DFT results

1. Pd3Pt2Fe3 (space group P-4m2, #115), lattice parameters set to Fe3Pt2Ni3 values: DFT-r2SCAN density of states N(E) averaged over approximately E_F ± 0.2 eV 0.627 states/eV per atom, spin polarization near the Fermi level -52.44 %, maximum site-projected spin moment 3.153 μ_B
2. Sn4CuNi2Co (space group P3m1, #156): rVV10 density of states N(E) averaged over approximately E_F ± 0.2 eV 0.588 states/eV per atom
3. Co4TaSi5 (space group P4/mmm, #123), lattice parameters set to TaCo4Al5 values: optB86b-vdW density of states N(E) averaged over approximately E_F ± 0.2 eV 0.776 states/eV per atom, spin polarization near the Fermi level -41.09 %, maximum site-projected spin moment 0.605 μ_B
4. CdSr2GeN (space group P2_1/m, #11): DFT (LDA) density of states N(E) averaged over approximately E_F ± 0.2 eV 0.471 states/eV per atom
5. epsilon-Ti2N: DFT (LDA) density of states N(E) averaged over approximately E_F ± 0.2 eV 0.502 states/eV per atom
6. GaNi6Mn (space group P4/mmm, #123), uniaxial strain ∥ [001]: -0.8%: WC density of states N(E) averaged over approximately E_F ± 0.2 eV 0.906 states/eV per atom, spin polarization near the Fermi level -19.48 %, maximum site-projected spin moment 2.968 μ_B
7. MoNbS4 (space group R3m, #160), under +4.5% shear between [11-20] and [1-100]: GFN1-xTB (tight binding) density of states N(E) averaged over approximately E_F ± 0.2 eV 0.731 states/eV per atom
8. Al4AgIrSc2 (space group Amm2, #38), ε_biax = -1.5% in the (010) plane: WC density of states N(E) averaged over approximately E_F ± 0.2 eV 0.473 states/eV per atom